Calculated properties

* CLaSi2V2 (#123): PET-MAD-S 1.6 (machine-learned potential) arithmetic mean of the Voigt and Reuss shear moduli 91.91 GPa, VRH-averaged elastic modulus E 222.8 GPa, elastic stiffness coefficient c11 284.8 GPa, elastic stiffness coefficient c12 79.91 GPa, elastic stiffness coefficient c13 49.46 GPa, elastic stiffness coefficient c33 242.4 GPa
* BeMg2Se2Te (#156): DFT (PBEsol) bulk modulus K 51 GPa
* Fe7Nb6 (#166), P = 2 GPa: PET-OMat-S (machine-learned potential) V/N 14.0 Å³ per atom
* HgPbZn2S3Se (Cm), on the lattice of CdHgZn2S3Se: r2SCAN meta-GGA CBM effective mass 0.23 m0
* Sc2Zn2O5 (P-3m1): evGW0@r2SCAN computed smallest direct gap 4.663 eV
* Cl6Mo (#162), P = 1 GPa: TASK CBM effective mass 1.18 m0
* GaPt9Sc2 (#123): DFT-LDA computed E_gap 0.00 eV
* CuAlBr4 (copper(I) tetrabromoaluminate) (#82), with the lattice vectors of CuGaBr4: HSE06 hybrid DFT (remark: doubtful: two programs disagree under PBEsol) mean nearest-neighbour (NN) spacing 2.348 angstrom, ⟨dNN⟩ (Al site, 4-fold coordination) 2.319 angstrom
* CdOsBr6 (R-3): v2-sregTM (remark: doubtful: the cells may be in different spin or electronic states, so their differences needn't come from the stated change) density of states within about 0.2 eV of the Fermi energy 0.958 states/eV per atom
* CCo4N (#43): SG4 density of states within about 0.4 eV of the Fermi energy 0.929 states/eV per atom
* Al4As3Ga2P3 (#156): DFT (PBEsol) elastic stiffness coefficient c33 164.4 GPa, elastic stiffness coefficient c44 34.24 GPa, Poisson's ratio (Hill) 0.269, Vickers hardness (empirical model) 6.438 GPa, polycrystalline longitudinal sound velocity 6.096 km s⁻¹, polycrystalline shear wave velocity 3.429 km s⁻¹
* CdHgMg2Te4 (#82), (001)-plane biaxial strain: -1.5%: DD-RSH-CAM computed E_gap 2.06 eV
* ScTaO4 (scandium tantalate) (#4), strained +4.5% in shear between [100] and [010]: LAK (remark: doubtful) directional harmonic mean hole mass ⟨1/mh*⟩⁻¹ 3.126 m0
* In3B3N4P2 (Amm2), at 10 GPa: r2SCAN+D3(BJ) longest N–neighbour distance in the first coordination sphere 1.578 angstrom, volumetric strain -15.81 %
* rock-salt lutetium bismuthide (#225): PET-OMAD-S (machine-learned potential) (remark: without LO-TO splitting) highest optical phonon frequency at Γ 99 cm-1
* AsBa2BiCa2S (#107): DFT (PBEsol) directional harmonic mean hole mass ⟨1/mh*⟩⁻¹ 0.198 m0